{"formula": "ordered Ga₂Si₀.₅Ge₀.₅Te", "sg": "I4̄", "xc": "r2SCAN-L", "hole effective mass m_h* harmonically averaged over directions [mₑ]": 0.128, "mixing energy relative to Ga₂SiTe and Ga₂GeTe in the I4̄2d structure [meV per atom]": 0.634}
{"formula": "AlGa₂NP₂", "sg": "I4̄m2", "case": "+1.5% uniaxial strain parallel to [001]", "xc": "r²SCAN", "lowest ω_opt(Γ) (< 0 if imaginary) [cm-1]": 126.0, "mean κ_lat (T = 300 K) [W/(m·K)]": 27.54, "lattice thermal conductivity perpendicular to the c axis at 300 K [W/(m·K)]": 30.11, "Tr(κ_L)/3 at 300 K with zero isotopic mass variance [W/(m·K)]": 28.28}
{"formula": "full-Heusler Co₂MnSi", "case": "+1% equibiaxial strain in (001)", "xc": "HSE06", "DOS near E_F (about ±0.2 eV) [states/eV per atom]": 0.242, "spin polarization near the Fermi level [%]": 43.99, "maximum spin magnetic moment on a single atom [μB]": 3.497, "strain energy per atom [meV per atom]": 2.395, "mean in-plane stress σ_∥ (positive = tensile) [GPa]": 3.297, "observed": "unstrained Co2MnSi (L21, Fm-3m): ordered moment 3.6 μB (for Mn)"}
{"formula": "ordered Sn₂PbSe₀.₅Te₂.₅", "sg": "P3m1", "xc": "B1WC", "computed VBM–CBM gap [eV]": 0.52}
{"formula": "Heusler ScPd2In", "sg": "Fm-3m", "xc": "optB88-vdW", "volume per atom [Å3/atom]": 17.8}
{"formula": "AsGaO₂S", "sg": "P4mm", "xc": "r2SCAN+rVV10", "effective mass of electrons [mₑ]": 0.26}
{"formula": "MnSb₂", "sg": "I4/mcm", "xc": "MACE-MPA-0 (machine-learned potential)", "remark": "without LO-TO splitting", "highest phonon wavenumber at q = 0 (without LO–TO splitting) [cm-1]": 123}
{"formula": "La2GeMoO8", "sg": "I-4", "case": "+0.8% biaxial strain in the (001) plane", "xc": "SevenNet-0 (machine-learned potential)", "strain energy per atom [meV per atom]": 1.008, "mean in-plane stress σ_∥ (positive = tensile) [GPa]": 1.434}
{"formula": "PbAl4Sb4S", "sg": "R3m", "case": "on the lattice of CdAl4Sb4S", "xc": "r²SCAN", "computed VBM–CBM gap [eV]": 0.86}
{"formula": "VZr₂N", "sg": "Immm", "xc": "r²SCAN", "formation enthalpy [eV atom⁻¹]": -0.91}
{"formula": "CsIBr₆", "sg": "R3̄m", "xc": "LDA", "volume per atom [Å3/atom]": 32.9}
{"formula": "La2RuGe", "sg": "Amm2", "xc": "PET-OMat-S (machine-learned potential)", "volume per atom [Å3/atom]": 25.6}